We ran optPBE-vdW on the neutral C vacancy (Vac_{C}) (next to 6 Ti) in Ti7VC4 (#160) (24-atom supercell) and found that its electronic density of states near the Fermi level (within about 0.4 eV) is 0.819 states/eV per atom.
When Rb substituting for Ba (10-fold site) in Ba2RhPdGa (P4/nmm) (25% Rb) is calculated with vdW-DF-cx, the electronic density of states near the Fermi level (within about 0.4 eV) is 0.460 states/eV per atom.
When a Nb atom occupying a Ta lattice site (Nb_{Ta}) in TaFeCo4 (#216) (sublattice concentration 1/4) is calculated with HSE06, the electronic density of states near the Fermi level (within about 0.4 eV) is 0.374 states/eV per atom, the electron spin polarization in an energy window around E_F is 0.46 %, the total spin moment per cell is 37.55 Bohr magnetons and the largest atomic spin magnetic moment is 3.356 Bohr magnetons.
We ran PBEsol on Ni5ZnP (P4/mmm) and found that its electronic density of states near the Fermi level (within about 0.4 eV) is 0.984 states/eV per atom.
We ran HSE06 on an As atom occupying a Ge lattice site (As_{Ge}) (next to 2 Ge, 3 Mo, 3 Si and 2 W) in ordered W0.5Mo0.5Si0.5Ge1.5 (#38) (sublattice concentration 1/18) and found that its electronic density of states near the Fermi level (within about 0.4 eV) is 0.137 states/eV per atom.
We ran r2SCAN on an In atom occupying an Al lattice site (In_{Al}) (5-fold site) in YAg2Al2 (#67) (sublattice concentration 1/12) and found that its electronic density of states near the Fermi level (within about 0.4 eV) is 0.466 states/eV per atom.
When Ir substituting for Hf in 1T-HfTe2 (P-3m1) (1 in 9) is calculated with rev-vdW-DF2, the electronic density of states near the Fermi level (within about 0.4 eV) is 0.265 states/eV per atom.
When MgLa3Bi5 (P63/mcm) is calculated with HSE06, the electronic density of states near the Fermi level (within about 0.4 eV) is 0.493 states/eV per atom.
We ran HSE06 on a Na atom occupying a Sr lattice site (Na_{Sr}) in SrIrGe2 (#15) (sublattice concentration 1/8) and found that its electronic density of states near the Fermi level (within about 0.4 eV) is 0.375 states/eV per atom.
We ran r2SCAN+rVV10 on VCoPtPd (#119) (remark: doubtful) and found that its electronic density of states near the Fermi level (within about 0.4 eV) is 0.666 states/eV per atom, its electron spin polarization in an energy window around E_F is -53.48 % and its largest atomic spin magnetic moment is 1.856 Bohr magnetons.
We ran vdW-DF-cx on a neutral Cr antisite on the Mo site (Cr_{Mo}) in V4MoCr3 (#47) (32-atom supercell) and found that its electronic density of states near the Fermi level (within about 0.4 eV) is 1.020 states/eV per atom.
When CsAgCl3 (#139) is calculated with v2-sregTM (remark: doubtful), the electronic density of states near the Fermi level (within about 0.4 eV) is 0.234 states/eV per atom.
We ran vdW-DF-cx on La2PdCu3Al4 (#21) and found that its electronic density of states near the Fermi level (within about 0.4 eV) is 0.665 states/eV per atom.
We ran r2SCAN on a Mo atom occupying a W lattice site (Mo_{W}) in HfWRuC (#187) (sublattice concentration 1/8) and found that its electronic density of states near the Fermi level (within about 0.4 eV) is 0.510 states/eV per atom.
We ran PBEsol on a Co atom occupying a Ru lattice site (Co_{Ru}) in Heusler NbRu2Al (sublattice concentration 1/16) (remark: doubtful) and found that its electronic density of states near the Fermi level (within about 0.4 eV) is 0.253 states/eV per atom.
When the neutral O interstitial (O_{i}) in ordered PtSSe0.8Te0.2 (#156) (45-atom supercell) is calculated with LDA, the electronic density of states near the Fermi level (within about 0.4 eV) is 0.258 states/eV per atom.
We ran PBEsol on a Cd atom occupying an Al lattice site (Cd_{Al}) in RuCuAl2 (#225) (sublattice concentration 1/16) and found that its electronic density of states near the Fermi level (within about 0.4 eV) is 0.427 states/eV per atom.
When a Pb atom occupying a Ti lattice site (Pb_{Ti}) in 1T-TiSe2 (#164) (sublattice concentration 1/9) is calculated with rVV10, the electronic density of states near the Fermi level (within about 0.4 eV) is 0.407 states/eV per atom.
We ran r2SCAN-L on HfTi4W (Cmmm) and found that its electronic density of states near the Fermi level (within about 0.4 eV) is 1.404 states/eV per atom and its Ti5W–Hf5W mixing energy (Cmmm endmembers as reference) is 0.395 meV/atom.
When a Ti atom occupying an Y lattice site (Ti_{Y}) in Y2HfP3 (#164) (sublattice concentration 1/8) is calculated with HSE06, the electronic density of states near the Fermi level (within about 0.4 eV) is 0.257 states/eV per atom.
When the neutral Sc vacancy (V_{Sc}) (next to 5 Bi and 1 Te) in Sc5Bi4Te (#87) (30-atom supercell) is calculated with r2SCAN, the electronic density of states near the Fermi level (within about 0.4 eV) is 0.212 states/eV per atom.
When Zn substituting for Pd (site 3 of 4) in Pd20Te7 (R-3) (1 in 20) is calculated with HSE06, the electronic density of states near the Fermi level (within about 0.4 eV) is 0.319 states/eV per atom.
We ran HSE06 on a Cd atom occupying a Sn lattice site (Cd_{Sn}) in Zr5Sn3P (#193) (sublattice concentration 1/12) and found that its electronic density of states near the Fermi level (within about 0.4 eV) is 0.452 states/eV per atom.
We ran PBEsol on a neutral C interstitial in La6In2NO (Fm-3m) (40-atom cell) and found that its electronic density of states near the Fermi level (within about 0.4 eV) is 0.574 states/eV per atom.
We ran WC on AlNb2C (#8) (remark: doubtful: the average over energy may be far from the value at the Fermi level itself, and can even change the other way) and found that its electronic density of states near the Fermi level (within about 0.4 eV) is 0.353 states/eV per atom.
When an Au atom occupying a Fe lattice site (Au_{Fe}) in FeIr3 (#221) (sublattice concentration 1/8) is calculated with HSE06, the electronic density of states near the Fermi level (within about 0.4 eV) is 0.664 states/eV per atom, the electron spin polarization in an energy window around E_F is 7.02 %, the total spin moment per cell is 28.73 Bohr magnetons and the largest atomic spin magnetic moment is 3.595 Bohr magnetons.
When FePt2Ni (P4mm) is calculated with r2SCAN, the electronic density of states near the Fermi level (within about 0.4 eV) is 0.830 states/eV per atom, the electron spin polarization in an energy window around E_F is -49.78 % and the largest atomic spin magnetic moment is 3.276 Bohr magnetons.
We ran HSEsol on a neutral Ag-on-Te antisite (next to 1 Ag and 3 Pt) in Pt3Ag3Te8 (R-3m) (28-atom cell) and found that its electronic density of states near the Fermi level (within about 0.4 eV) is 0.431 states/eV per atom.
When Cu3ZnTe4 (#215) is calculated with PBEsol, the electronic density of states near the Fermi level (within about 0.4 eV) is 0.540 states/eV per atom.
When a neutral Cr antisite on the Nb site (Cr_{Nb}) in Nb2Cr3Si (#194) (36-atom supercell) is calculated with vdW-DF-C09, the electronic density of states near the Fermi level (within about 0.4 eV) is 0.663 states/eV per atom.
When the neutral Fe vacancy (V_{Fe}) in ordered LaFeGe0.5Si0.5 (#99) (24-atom supercell) is calculated with PBEsol, the electronic density of states near the Fermi level (within about 0.4 eV) is 0.929 states/eV per atom.
We ran HSE06 on C substituting for N in Ca4Sn2N (I41/amd) (1 in 4) and found that its electronic density of states near the Fermi level (within about 0.4 eV) is 0.368 states/eV per atom.